formula & symmetry & method & remark & formation energy [eV per atom] \\
\hline
In2Ag7 & P-3m1 & PET-OMat-S (machine-learned potential) & - & -0.04 \\
ZrVCrN3 & P3m1 & DFT (PBEsol) & - & -1.14 \\
ordered Mg0.75Cd0.25O & R-3m & HSE06 hybrid DFT & doubtful: it includes the strain energy of another functional's geometry & -2.35 \\
Pd5Os4 & I4/mmm & r2SCAN meta-GGA & - & 0.23 \\